Computed values

We ran DFT-r2SCAN on YScIn2O6 (space group R3) and found that its computed lowest direct bandgap is 3.43 eV. We ran DFT-r2SCAN on CaSc2Ga4 (space group Immm) and found that its worst-axis resistivity scaling figure of merit ρ_0 × λ is 35.4 ×10⁻¹⁶ Ω m². When CaYPt4Si4 (space group P4mm) is calculated with DFT-r2SCAN, the EFG tensor eigenvalue V_zz for Ca is 0.95 ×10²¹ V/m², the calcium electric field gradient (EFG) asymmetry parameter is 0.00, the magnitude of e²qQ/h at the Ca site is 0.936 MHz, the Ca NQR frequency ν_NQR (highest line) is 0.201 MHz, the EFG tensor eigenvalue V_zz for Y is 3.17 ×10²¹ V/m² and the yttrium electric field gradient (EFG) asymmetry parameter is 0.00. When La2Ni7 (space group R-3m) is calculated with DFT-r2SCAN, the average Bader charge of La is 1.29 e and the average Bader charge of Ni is -0.37 e. We ran DFT-r2SCAN on Sr6Au5Sn (space group Immm) and found that its unscreened Drude plasma frequency ħω_p is 3.66 eV, its smallest principal value of unscreened ħω_p is 3.29 eV, its lowest bulk plasmon energy is 9.80 eV, its plasmonic quality factor −ε_1/ε_2 at 633 nm is 1.2, its solar absorptance at zero transmittance is 39 % and its visible transmittance T_vis at a film thickness of 10 nm is 60 %. We ran DFT-r2SCAN on Y3ONTe2 (space group Pnma) and found that its magnitude of e²qQ/h at the N site is 0.712 MHz and its N NQR frequency ν_NQR (highest line) is 0.574 MHz. We ran r2SCAN+rVV10 on Ca4Te3Se (space group Cmmm) and found that its ratio of bulk modulus to shear modulus is 1.50, its longitudinal sound velocity is 4.43 km/s, its shear wave velocity is 2.63 km/s, its mean sound speed is 2.91 km/s, its Debye temperature is 278 K and its κ_ph,min is 0.55 W m-1 K-1. When C10H16Br2N2Ni (space group P-1) is calculated with r2SCAN+rVV10, the C 2p orbital occupancy per atom is 2.9, the centroid of the occupied C 2p PDOS (E_VBM = 0) is -5.37 eV, the Br 4p orbital occupancy per atom is 5.6 and the centroid of the occupied Br 4p PDOS (E_VBM = 0) is -1.67 eV. We ran DFT-r2SCAN on Li7B18Cl (space group Amm2) and found that its atomic volume is 9.4 Å³ per atom. When Pd5HgAs (space group P4/mmm) is calculated with DFT-r2SCAN, the As 4p orbital occupancy per atom is 3.4 and the occupied As 4p band center relative to the Fermi level is -4.86 eV. We ran DFT-r2SCAN on Cu2AlCrO4 (space group P-3m1) and found that its average spin moment per Cr atom including induced moments is 2.92 μ_B. When La2NiAu3 (space group Pmm2) is calculated with DFT-r2SCAN, the La 5d contribution to N(E_F) in states per eV per La atom is 1.02, the La 4f contribution to N(E_F) in states per eV per La atom is 0.11, the Ni 3d contribution to N(E_F) in states per eV per Ni atom is 0.56 and the Au 5d contribution to N(E_F) in states per eV per Au atom is 0.074. When Sc4Co2Ni (space group R-3m) is calculated with DFT-r2SCAN, the largest on-site spin moment (sphere-integrated) is 0.74 μ_B. We ran DFT-r2SCAN on BaSrPdAu (space group Amm2) and found that its magnitude of e²qQ/h at the Sr site is 14.9 MHz, its Sr NQR frequency ν_NQR (highest line) is 2.45 MHz, its EFG tensor eigenvalue V_zz for Pd is -5.57 ×10²¹ V/m², its palladium electric field gradient (EFG) asymmetry parameter is 0.38, its magnitude of e²qQ/h at the Pd site is 88.8 MHz and its Pd NQR frequency ν_NQR (highest line) is 25.9 MHz. When Bi2NiSbO8 (space group Cmmm) is calculated with r2SCAN+U, the incompressibility is 163 GPa. We ran r2SCAN+rVV10 on KErS2 (space group R-3m) and found that its modulus of rigidity (G) is 33.8 GPa, its elastic modulus (E) is 83.3 GPa, its Poisson coefficient is 0.23, its calculated density is 4.52 g/cm^3, its K is 51.4 GPa and its elastic anisotropy (universal index) is 0.54. When Sc5Al3C4 (space group P4/mbm) is calculated with DFT-r2SCAN, the reflectivity at 450 nm is 43 %, the reflectivity at 550 nm is 44 %, the reflectivity at 633 nm is 43 % and the reflectivity at 650 nm is 43 %. When Hf4C2O (space group C2/m) is calculated with DFT-r2SCAN, the ΔE_f is -1.41 eV atom⁻¹. We ran DFT-r2SCAN on Na4MgSi2Se6 (space group C2) and found that its Si 3p orbital occupancy per atom is 2.4, its Se 4p orbital occupancy per atom is 5.0 and its centroid of the occupied Se 4p PDOS (E_VBM = 0) is -1.73 eV. We ran DFT-r2SCAN on Sc3Ru3SiSb2 (space group P-62m) and found that its modulus of rigidity (G) is 73.1 GPa, its elastic modulus (E) is 187 GPa, its Poisson coefficient is 0.28, its calculated density is 7.44 g/cm^3, its K is 143 GPa and its elastic anisotropy (universal index) is 0.06. When Y8NiSe3S4 (space group R-3m) is calculated with DFT-r2SCAN, the Re ε_r at 633 nm wavelength is -1.9 and the imaginary part of the dielectric function at 633 nm is 5.6. We ran r2SCAN+rVV10 on Ag2CdSnSe4 (space group Pm) and found that its EFG tensor eigenvalue V_zz for Cd is 9.14 ×10²¹ V/m², its cadmium electric field gradient (EFG) asymmetry parameter is 0.78, its EFG tensor eigenvalue V_zz for Sn is -9.78 ×10²¹ V/m² and its tin electric field gradient (EFG) asymmetry parameter is 0.49. We ran r2SCAN+rVV10 on BaCaAg2Bi2 (space group P-3m1) and found that its Ba 5p orbital occupancy per atom is 6.0, its occupied Ba 5p band center relative to the Fermi level is -14.41 eV, its Ag 4d orbital occupancy per atom is 9.9, its occupied Ag 4d band center relative to the Fermi level is -5.36 eV, its Bi 6s orbital occupancy per atom is 1.8 and its occupied Bi 6s band center relative to the Fermi level is -11.31 eV. When Zr5MnFe4 (space group P4/mmm) is calculated with DFT-r2SCAN, the modulus of rigidity (G) is 45.7 GPa, the elastic modulus (E) is 120 GPa, the Poisson coefficient is 0.32, the calculated density is 7.27 g/cm^3, the K is 109 GPa and the elastic anisotropy (universal index) is 0.49. We ran DFT-r2SCAN on Nb2V4Co3C3 (space group C2/c) and found that its J_s is 0.18 T and its DOS spin polarization at E_F is -3 %. We ran DFT-r2SCAN on MnNi8Al2 (space group C2/m) and found that its J_s is 0.65 T and its DOS spin polarization at E_F is -36 %. When Cs2Rb4Au2O (space group I4/mmm) is calculated with DFT-r2SCAN, the Cs 5p orbital occupancy per atom is 5.9, the occupied Cs 5p band center relative to the Fermi level is -10.67 eV, the Rb 4p orbital occupancy per atom is 5.9, the occupied Rb 4p band center relative to the Fermi level is -13.32 eV, the Au 5d orbital occupancy per atom is 9.9 and the occupied Au 5d band center relative to the Fermi level is -3.98 eV. When Ca5P3F (space group P6_3/mcm) is calculated with DFT-r2SCAN, the m_e* in the ab plane is 2.3 m_e and the electron effective mass along c is 0.83 m_e. We ran r2SCAN+U on Nd3MoO7 (space group P212121) (remark: 4f levels left out) and found that its energy above hull (E_hull) is 0.0 meV/atom, its calculated density is 6.75 g/cm^3 and its μ_net without 4f moments is 0.00 μB per formula unit. We ran DFT-r2SCAN on Al6Am4O12Te (space group I-43m) and found that its EFG tensor eigenvalue V_zz for Al is 0.93 ×10²¹ V/m², its aluminum electric field gradient (EFG) asymmetry parameter is 0.00, its magnitude of e²qQ/h at the Al site is 3.31 MHz, its Al NQR frequency ν_NQR (highest line) is 0.992 MHz, its EFG tensor eigenvalue V_zz for O is 2.38 ×10²¹ V/m² and its oxygen electric field gradient (EFG) asymmetry parameter is 0.25. We ran DFT-r2SCAN on La21Mn8C12Sb7 (space group Fm-3m) and found that its EFG tensor eigenvalue V_zz for Mn is 4.76 ×10²¹ V/m², its manganese electric field gradient (EFG) asymmetry parameter is 0.76, its magnitude of e²qQ/h at the Mn site is 38.0 MHz, its Mn NQR frequency ν_NQR (highest line) is 10.4 MHz, its EFG tensor eigenvalue V_zz for C is 1.32 ×10²¹ V/m² and its carbon electric field gradient (EFG) asymmetry parameter is 0.57. When Sc4Mg5Pd2 (space group P2/m) is calculated with DFT-r2SCAN, the computed E_g is 0.00 eV.